We ran rev-vdW-DF2//r2SCAN+rVV10 on the etch step CH3Cl(g) → CH3 (on 3 Nb) + Cl (on 3 Nb) (CH3Cl breaking its C-Cl bond) on clean Nb(110) (periodic surface cell, 1.23 nm² in area) (remark: not checked against measurements; a structure isn't fully relaxed) and found that its barrier height measured from the adsorbed state is 0.05 eV, its TS energy relative to separated reactants is -0.68 eV and its activation barrier in the reverse direction is 3.00 eV.
We ran ωB97X-D3(BJ) on SiH2Cl2 + (CH3)3CNH2 → SiHCl2NHC(CH3)3 + H2 (gas-phase protonolysis) and found that its length of the newly formed Si–N bond in the first product is 1.69 Å, its Mayer's bond order for the new silicon-nitrogen bond in the first-listed product is 1.25, its Hirshfeld atomic charge of silicon in product 1 is 0.37 e, its H–H bond distance (new bond, second product) is 0.76 Å and its H–H Mayer bond order (newly formed bond, second product) is 1.00.
We ran ωB97X-D3(BJ) on an intermediate complex in the gas-phase oxidative addition reaction of RhCl(PF3)2 with SiH4 yielding RhH(SiH3)Cl(PF3)2 (S = 0, new bonds formed and old bonds not yet broken) and found that its Si-H bond length (bond that breaks during the reaction) is 1.80 Å, its MBO of the Si–H bond that breaks in the reaction is 0.37, its Rh–Si distance (bond formed in the reaction) is 2.36 Å, its Mayer bond index of the Rh-Si bond that the reaction creates is 0.76, its Rh–H distance (bond formed in the reaction) is 1.63 Å and its Mayer bond index of the Rh-H bond that the reaction creates is 0.57.
We ran PBEsol ΔSCF on r2SCAN+rVV10 geometries on a surface N atom (bonded to 2 H and Si, and to Ti of the adsorbate; donating 2 H bonds to N; level with the adsorbate-free surface's top heavy atom) beside intact adsorbed TiBr4 on NH2/NH-terminated β-Si3N4(0001) with 6.0 NH2 nm⁻² and 6.0 NH nm⁻² (adsorbate coverage of 0.67 per nm²) (remark: its lab check passed, but had no case like this) and found that its N 1s XPS peak position on a binding-energy scale zeroed at the adsorbate-free surface's vacuum level and calibrated with one measured line is 402.62 eV and its N 1s BE shift from the substrate signal is 2.07 eV.
When an In atom (bonded to 6 O; 2.78 Å from the defect) at interstitial H (charge +1; as a hydroxyl; nearest metals In at 2.6 Å, Ga at 2.6 Å, In at 2.8 Å, In at 3.1 Å and In at 3.1 Å) in amorphous indium gallium zinc oxide with an atomic ratio of In:Ga:Zn = 3:2:1 is calculated with LAK on r2SCAN geometries (remark: such values missed their lab check, which had only other elements; a learned potential made the glass; includes a lasting rearrangement of the glass; the sign means little, as η is near 1), the ¹¹⁵In quadrupolar coupling constant C_Q is 154 MHz.
We ran r²SCAN on an In atom (neighbours O at 2.05, 2.10, 2.10, 2.20 and 2.20 Å; nearest metal Zn at 2.98 Å; 5.02 Å from the defect) at an O vacancy (charge +1; the missing O was bonded to 3 In and 1 Ga; nearest metals In at 2.0 Å, In at 2.2 Å, In at 2.3 Å, Ga at 2.9 Å and Zn at 3.2 Å) in amorphous indium gallium zinc oxide with an atomic ratio of In:Ga:Zn = 3:1:2 (remark: a learned potential made the glass; this form is never the stable one in HSE06) and found that its s-channel spin population in the atom's projector augmented-wave sphere is 0.001 electrons, its p-orbital spin population in the atom's PAW sphere is 0.001 electrons and its spin-up minus spin-down d occupation in the atom's PAW sphere is 0.000 electrons.
We ran ωB97M-V//PBE0-D3(BJ) on the gas-phase reaction MoF6 + H2 → MoHF5 + HF (remark: not checked against measurements) and found that its heat of reaction at 298 K (ΔH, negative if exothermic) is 104.7 kJ/mol, its reaction Gibbs energy, ΔrG, at T = 298 K and p = 1 bar is 91 kJ/mol, its reaction Gibbs energy, ΔrG, at T = 500 K and p = 1 bar is 83 kJ/mol and its reaction Gibbs energy, ΔrG, at T = 700 K and p = 1 bar is 75 kJ/mol.
We ran r2SCAN + transition-state theory with r2SCAN vibrations on the La vacancy on La-terminated C15 Al2La(331) (ideal cut, lowest-energy termination) (remark: this method missed its lab check on pure metals' adatoms; this ideal face wouldn't be stable in equilibrium) and found that its lg D_defect (D in cm²/s, 300 °C, along [-110]) is -18.5, its common logarithm of the surface mass-transport product δD (cm³/s) for diffusion along [-110] in stoichiometric material at 100 °C is -48.8, its common logarithm of the surface mass-transport product δD (cm³/s) for diffusion along [-110] in stoichiometric material at 300 °C is -35.0 and its common logarithm of the surface mass-transport product δD (cm³/s) for diffusion along [-110] in stoichiometric material at 400 °C is -31.2.
We ran ωB97M-V/SMD//B3LYP-D4 on aqueous Al–O bond breaking by the HF2⁻ ion in a silicate of aluminum modeled as the cluster [Al(OH)3-OSi(OH)3]⁻ (microsolvated by 3 extra waters, 1 mol/L etchant, metal binds the entering ligand first) (remark: this method missed its lab check; the change with temperature is unreliable; continuum solvation is poor at so high a charge; the metal has fewer neighbors than in many solids, so may react far more easily than its film; the metal may hold too few waters; ωB97M-V's barriers on metals are below measured ones; forms with a further bridge, which can be much lower, were left out) and found that its ΔG‡(80 °C, largest rise from reactants or any earlier minimum) is 44.2 kJ/mol and its log₁₀(k_TST/s⁻¹) per bond (80 °C, [etchant] = 1 M) is 6.3.
We ran HSE06 (relaxed in HSE06) on nitrogen substituting for oxygen in amorphous In2O3 (replacing O that was bonded to In at 2.06, 2.08, 2.19 and 2.24 Å, Fermi energy at the conduction band edge, with respect to ½N2 and ½O2) (remark: a learned potential made the glass; not checked against measurements, and a related check on crystals missed; one site in one model) and found that its energy of formation for charge state +1 is 5.56 eV, its energy of formation for charge state 0 is 5.16 eV and its energy of formation for charge state -1 is 4.40 eV.
We ran r2SCAN on r2SCAN+rVV10 geometries on a C atom (in CO; bonded to O, and to Ni of the surface) of reacted Mo(CO)6 (split into C5MoO5 (on Al and Ni) and CO (on Ni)) on pristine NiAl(110) (adsorbate coverage of 1.08 per nm²) (remark: other products may be lower) and found that its Bader effective charge of carbon in the ground state is 0.88 e, its QTAIM charge of C in the presence of the core hole, including the hole's charge is 0.20 e and its number of electrons gained by the adsorbate on core-hole formation from Bader analysis, which overestimates the charge transfer is 1.11.
We ran optB88-vdW//rev-vdW-DF2 on Si2 adsorbed on Ru(0001) (remark: the same calculation in rev-vdW-DF2 missed its lab check; an adsorbate's atoms are at most weakly bonded to each other) and found that its formation energy referenced to gas-phase SiH4 and H2 is -2.09 eV.